First-principles data

Compound; Space group; System; Theory; Remark; Result
hexagonal SrSn2; P6/mmm, hexagonal; lattice fixed to that of SrGa2; DFT (LDA); -; "density of states within about 0.2 eV of the Fermi energy 0.463 states/eV per atom; elastic constant C11 165.6 GPa; elastic constant C12 255.6 GPa; elastic constant C13 55.93 GPa; elastic constant C33 79.09 GPa; elastic constant C44 34.62 GPa"
rhombohedral Eu2ZnAl3; R-3m, rhombohedral; -; DFT (LDA); -; magnetic moment 2.31 μB/atom
rhombohedral double perovskite Ba2BiTaO6; -; -; DFT-PBEsol; -; V/N 15.5 A^3/atom
rhombohedral MoSTe; R3m, rhombohedral; biaxially strained by +1.2% in the (0001) plane; PBE+D3(BJ); -; lowest optical phonon frequency at Γ (imaginary shown as negative) 161.7 cm⁻¹
CuAu-I ordered GaInAs2; -; biaxially strained by +1% in the (001) plane; DFT-PBEsol; -; V/N 25.6 A^3/atom
HfGeO4; I-4m2; -; DFT-PBE; -; theoretical band gap 2.97 eV
HfSe2; -; sheet, on the lattice of HfS2; PET-OMAD-S (machine-learned potential); -; lowest optical phonon frequency at Γ (imaginary shown as negative) 93.30 cm⁻¹
rhombohedral In2PSb; R3m, rhombohedral; -; DFT-PBE; -; lowest optical phonon frequency at Γ (imaginary shown as negative) 40.85 cm⁻¹
tetragonal InAlSb2; P-4m2, tetragonal; -; DFT-r2SCAN; without LO-TO splitting; highest Γ-point phonon frequency 312 cm⁻¹
cubic CuCr4VS8; F-43m, cubic; biaxially strained by +1.5% in the (001) plane; DFT-PBE; not the ground state; "theoretical density 3.834 g/cm³; average nearest-neighbor distance 2.336 Å; shortest center-to-vertex distance in the Cr coordination polyhedron 2.370 Å; d_max from Cr to its first coordination shell 2.463 Å; lattice strain perpendicular to the (001) planes -1.536 %"
cubic Mn2Ta2O7; Fd-3m, cubic; biaxially strained by +1.6% in the (001) plane; PBEsol+U; not the ground state; max. atomic spin moment m_s 4.793 Bohr magnetons
Li4GeCO6; C2; at 4 GPa; DFT-r2SCAN; -; orientationally averaged effective hole mass (harmonic average) 1.942 m_0